Simulation summary

Task: estimate the PBEsol result for HfSnGe2O8 (space group Imm2, #44) (remark: without LO-TO splitting).
Answer: highest-frequency Γ mode without LO–TO splitting 820 cm^-1

Q: What does HSE06 give for the (100) face of barite-type KBF4 (8.6 Å thick film)?
A: The mean nearest-neighbour distance is 1.605 Å, the height difference between the highest and lowest nuclei in the film is 8.059 Å and the minimum atomic pair distance r_min is 1.382 Å.

Task: estimate the r2SCAN result for Ta_Hf⁰ (site 1 of 3) in Hf5TaRu6 (space group Immm, #71) (periodic cell with 24 atoms).
Answer: average outward displacement of the defect's nearest neighbors -0.027 Å and greatest distance moved by any host atom 0.028 Å

Task: estimate the r2SCAN result for a neutral Sn-on-Si antisite (site 3 of 4) in SnSi7Ge8 (space group Amm2) (48-atom cell, from the pure elements).
Answer: formation energy 0.14 eV